First-principles data

Compound & Symmetry & Method & Remark & Result \\
\hline
YMn2AlZr2N6 & Cm & DFT (r2SCAN) & - & maximum local magnetic moment 3.63 μB; saturation magnetization 0.00 T; magnetic energy difference ΔE = E_other − E_FM (lowest-energy other order) -205.6 meV per magnetic atom \\
TaNb2Se5 & C222_1 & r2SCAN+rVV10 & the magnetic order is undecided & maximum local magnetic moment 1.00 μB; saturation magnetization 0.04 T; spin polarization ratio at the Fermi energy (absolute value) 24 %; magnetic energy difference ΔE = E_other − E_FM (lowest-energy other order) 0.0 meV per magnetic atom \\
SnIrO4 & I41md & r2SCAN+rVV10 & the magnetic order is undecided & maximum local magnetic moment 0.46 μB; saturation magnetization 0.17 T; spin polarization ratio at the Fermi energy (absolute value) 54 %; magnetic energy difference ΔE = E_other − E_FM (lowest-energy other order) 2 meV per magnetic atom \\
GeV2S5 & P-4m2 & r2SCAN+rVV10 & - & maximum local magnetic moment 1.45 μB; saturation magnetization 0.00 T; magnetic energy difference ΔE = E_other − E_FM (lowest-energy other order) -19 meV per magnetic atom \\
Ag3NiNbO5 & C2/m & r2SCAN+U & the magnetic order is undecided & maximum local magnetic moment 1.67 μB; saturation magnetization 0.00 T; magnetic energy difference ΔE = E_other − E_FM (lowest-energy other order) -1 meV per magnetic atom \\
CrFeAl & P4/nmm & DFT (r2SCAN) & - & maximum local magnetic moment 2.58 μB; saturation magnetization 0.00 T; spin polarization ratio at the Fermi energy (absolute value) 0.00 %; magnetic energy difference ΔE = E_other − E_FM (lowest-energy other order) -139 meV per magnetic atom \\
U2Co2Al & Immm & DFT (r2SCAN) & - & maximum local magnetic moment 1.49 μB; saturation magnetization 0.00 T; spin polarization ratio at the Fermi energy (absolute value) 0.00 % \\
La3Co2C3 & I4/mmm & DFT (r2SCAN) & - & maximum local magnetic moment 1.55 μB; saturation magnetization 0.00 T; spin polarization ratio at the Fermi energy (absolute value) 0.00 %; magnetic energy difference ΔE = E_other − E_FM (lowest-energy other order) -137 meV per magnetic atom \\
ScGa2CrSe6 & R-3m & r2SCAN+rVV10 & - & maximum local magnetic moment 2.96 μB; saturation magnetization 0.14 T; spin polarization ratio at the Fermi energy (absolute value) 47 %; magnetic energy difference ΔE = E_other − E_FM (lowest-energy other order) 5 meV per magnetic atom \\
LaBiRuO5 & P4/nmm & r2SCAN+rVV10 & - & maximum local magnetic moment 0.84 μB; saturation magnetization 0.00 T; magnetic energy difference ΔE = E_other − E_FM (lowest-energy other order) -20 meV per magnetic atom \\
cupric pyrophosphate & C2/c & r2SCAN+rVV10 & - & maximum local magnetic moment 0.72 μB; saturation magnetization 0.00 T; magnetic energy difference ΔE = E_other − E_FM (lowest-energy other order) -14 meV per magnetic atom \\
Co2B2O3Se3 & P1 & r2SCAN+rVV10 & the magnetic order is undecided & maximum local magnetic moment 1.89 μB; saturation magnetization 0.01 T; spin polarization ratio at the Fermi energy (absolute value) 11 % \\
FePdPt & C2/m & DFT (r2SCAN) & - & maximum local magnetic moment 3.48 μB; saturation magnetization 1.12 T; spin polarization ratio at the Fermi energy (absolute value) 52 %; magnetic energy difference ΔE = E_other − E_FM (lowest-energy other order) 44 meV per magnetic atom \\
Li2CoO2 & P4_2/nmc & r2SCAN+U & - & maximum local magnetic moment 2.41 μB; saturation magnetization 0.00 T; magnetic energy difference ΔE = E_other − E_FM (lowest-energy other order) -66 meV per magnetic atom \\
Y2Cr2S5 & P21 & r2SCAN+rVV10 & - & maximum local magnetic moment 3.35 μB; saturation magnetization 0.00 T; magnetic energy difference ΔE = E_other − E_FM (lowest-energy other order) -24 meV per magnetic atom \\
Ni2MnTiO6 & R3 & r2SCAN+U & - & maximum local magnetic moment 2.56 μB; saturation magnetization 0.12 T; magnetic energy difference ΔE = E_other − E_FM (lowest-energy other order) -35 meV per magnetic atom \\